We ran PBEsol on Ba₂MgAu (112̄0) (R3m, #160) (slab thickness = 9.5 Å) and found that its work function Φ is 2.78 eV.
When Pt₅Sn (Cmmm, #65) is calculated with PET-OMAD-S (machine-learned potential), the bulk modulus B is 229 GPa.
We ran PBEsol+DMFT on CoFe (P6̄m2, #187) and found that its maximum dynamically screened moment of a d shell in the paramagnetic state is 1.602 μ_B and its maximum instantaneous local moment of a d shell is 2.312 μ_B.
When the (10-10) surface of ScCuGe (P-62m) (22.3 Å film) is calculated with HSE06, the work function Φ is 3.04 eV.
We ran PET-OMat-S (machine-learned potential) on a neutral Cd vacancy (site 3 of 5) in Cd5Hg2ZnS8 (Cm) (48-atom cell, from the pure elements) and found that its formation energy is 3.13 eV.
We ran N12 on Bi incorporated on the Po sublattice in Cs₂PoCl₂Br₄ (I4/mmm, #139) (sublattice concentration 1/4) and found that its total spin magnetic moment of the cell is 1.004 μ_B and its maximum atom-resolved spin moment is 0.127 μ_B.
We ran r²SCAN on KTlSe₃ (Cmc2₁, #36) and found that its electron band mass is 0.28 m_e.
When Li incorporated on the Zr sublattice in Zr₂Si (I4/mcm, #140) (sublattice concentration 1/16) is calculated with PBEsol, the N(E) within ~0.4 eV of EF is 0.687 states/eV per atom.
When the (100) surface of Pb4CdS3Se2 (I4mm) (4.2 Å film) is calculated with HSE06, the calculated VBM–CBM gap is 2.44 eV.
We ran rMS-RPBEl on Au substituting for Sn in Ti2Sn (P63/mmc) (1 in 12) (remark: doubtful: it includes the strain energy of another functional's geometry) and found that its substitution energy E_sub is 0.21 eV.
We ran r²SCAN on S substituting for Sb (site 4 of 4) in Ga3Al5As4Sb4 (R3m) (1 in 12) (remark: doubtful) and found that its substitution energy E_sub is -0.55 eV.
We ran r²SCAN on a sheet of W2SnTeS3Se2 and found that its calculated VBM–CBM gap is 0.00 eV.